Computed values

| Compound | Symmetry | Method | Remark | Result |
|---|---|---|---|---|
| MoCo | P2₁/m | GGA-PBEsol | - | energy of formation 0.08 eV/atom |
| CoThCl₆ | C2/c | r2SCAN+U+rVV10 | - | energy of formation -1.95 eV/atom |
| Y₃CuAs₂O₂ | P2₁/c | r2SCAN+rVV10 | - | energy of formation -2.33 eV/atom |
| ScRuMoO6 | P-421m | r²SCAN | - | density 5.57 g/cm³; energy above competing phases 67 meV/atom; cohesive energy 5.93 eV/atom; states at Fermi level 0.22 per eV per atom |
| Cs4AsS5 | C2/m | r²SCAN | - | volume 36.9 Å³/atom |
| In₂SiS₅ | P1 | r2SCAN+rVV10 | - | energy of formation -0.74 eV/atom |
| La₂YRhO₆ | P2₁/c | r²SCAN | - | volume 13.9 Å³/atom |
| CuMgV₂O₆ | Pna2₁ | r2SCAN+U | the magnetic order is undecided | largest atomic moment 0.82 μB; magnetisation 0.11 T; lead of parallel spins over the best other order 0.0 meV per magnetic atom |
| TaWFe₆ | R-3m | r²SCAN | - | largest atomic moment 2.56 μB; magnetisation 1.53 T; size of the spin polarisation at Fermi level 9 %; lead of parallel spins over the best other order 7 meV per magnetic atom |
| Er₂LuC₂ | P3m1 | r²SCAN | 4f moments left out; the magnetic order is undecided | largest atomic moment 0.04 μB; magnetisation 0.05 T; size of the spin polarisation at Fermi level 5 % |
| RuInAs₂ | P2₁/c | r2SCAN+rVV10 | - | volume 19.1 Å³/atom |
| BeTa₂O₆ | R32 | HSE | - | calculated least direct gap 4.95 eV |
| Na₄HgNiO₃ | P4/mmm | r²SCAN | - | volume 15.6 Å³/atom |
| CuSi₂N₃(010) surface | Imm2 | r²SCAN | - | ionization energy 5.18 eV |
| Ca₂Fe₂(CO₃)₅ | P1 | r²SCAN | - | net moment 0.00 μB/atom |
| InB | P-1 | r²SCAN | - | energy of formation 0.04 eV/atom |